DFT results

At the PBEsol+D3(BJ) level, the (010) surface of BiCuSrS3 [#11] (film thickness 7.9 Å) shows an ionization energy of 4.39 eV.
According to r2SCAN, the (001) surface of GaLa2N3 [#15] (film thickness 5.9 Å) has an ionization energy of 3.85 eV.
According to r2SCAN, a film with its surfaces parallel to the (001) planes of Pb2O3 (film thickness ~9 Å) has an ionization energy of 5.29 eV.
At the r2SCAN level, the (11-20) surface of FeOsBaO6 [#149] (film thickness 10.2 Å) shows an ionization energy of 5.29 eV.
According to HSE03, the (100) surface of Mg2Cd3Te5 [C2] (10.2 Å film) has an ionization energy of 5.61 eV.
At the PBEsol level, the (010) surface of VTaO4 [P21/c] (4.7 Å film) shows an ionization energy of 5.15 eV.
At the rVV10 level, a sheet of Hf3S5Te [P31m] (1 layer) shows an ionization energy of 5.97 eV.
According to HSE06, the (001) surface of tolovkite (IrSbS) [P213] (6.0 Å film) has an ionization energy of 5.29 eV.
According to HSE06, the (110) surface of Ga2Si2O7 [#12] (film thickness 14.5 Å) has an ionization energy of 9.08 eV.
According to r2SCAN, the (100) surface of SrTiN2 [P4/nmm] (13.5 Å film) has an ionization energy of 3.55 eV.
According to HSEsol, the (11-20) surface of CaTlSbCl6 [P312] (14.0 Å film) has an ionization energy of 7.20 eV.
At the HSE06+D3 level, a sheet of LiCdI3 [C2/m] (1 layer) shows an ionization energy of 7.18 eV.
According to WC, a film with its surfaces parallel to the (110) planes of BAs (film thickness ~12 Å) has an ionization energy of 5.13 eV.
At the HSE06 level, the (11-20) surface of CaSrNCl [#160] (film thickness 11.2 Å) shows an ionization energy of 3.20 eV.
At the GAM level, the (110) surface of HgAg2GeSe2Te2 [#42] (film thickness 9.2 Å) shows an ionization energy of 5.08 eV.
At the r2SCAN level, the (11-20) surface of ordered Mg0.8Cd0.2Te [#160] (film thickness 6.8 Å) shows an ionization energy of 5.84 eV.
At the PBEsol level, the (11-20) surface of ordered Sc0.4In0.6N [#160] (film thickness 3.5 Å) shows an ionization energy of 4.47 eV.
According to EV93, the (010) surface of Sc2S2Te [#71] (film thickness 7.6 Å) has an ionization energy of 5.04 eV.
According to PBEsol, the (110) surface of GaLiK2As2 [#64] (film thickness 9.6 Å) has an ionization energy of 3.33 eV.
According to PBEsol, the (11-20) surface of ScBN2 [P3m1] (4.6 Å film) has an ionization energy of 3.37 eV.
According to r2SCAN, a film with its surfaces parallel to the (010) planes of CaO3 (~9 Å thick, outermost O replaced by Se) has an ionization energy of 6.13 eV.
According to r2SCAN, a sheet of VPt2SSe5 [Cm] (2 layers) (remark: doubtful) has an ionization energy of 5.51 eV.
According to vdW-DF3-opt2, the (100) surface of KLiZnTe2 [I-4m2] (17.3 Å film) has an ionization energy of 4.59 eV.
At the PBEsol level, the (11-20) surface of ordered Cd0.2Hg0.6Zn0.2Te [#160] (film thickness 9.1 Å) shows an ionization energy of 5.02 eV.